Crystal  Case  Method  Remark  O K-edge XAS peak cross-section (1st of 2 peaks) [Mb]  X-ray absorption cross-section σ at the 2nd of 2 O K-edge peaks [Mb]
InGaZnO4 quenched into the amorphous state at 270 K ps⁻¹  O atom (neighbours Zn at 1.86 Å (which has 4 O), In at 2.08 Å (6 O), In at 2.08 Å (6 O)), defect-free, quenched sample 2, 1 eV broadening, energy scale calibrated to ZnO's measured peak  r2SCAN with a full core hole  not checked against measurements; a learned potential made the glass  0.98  0.76